Task: estimate the r²SCAN result for WTc3 (P63/mmc, No. 194).
Answer: ΔE_f 0.14 eV/atom